grain-boundary Ru in bcc W, S3 (112)[1-10] symmetric tilt boundary, W substitutional site, 1.4 Å off the boundary plane, 1 solute/0.74 nm²
functional: r2SCAN
remark: this method missed its lab check
segregation energy relative to a substitutional site in bulk W (negative = favorable segregation): -0.63 eV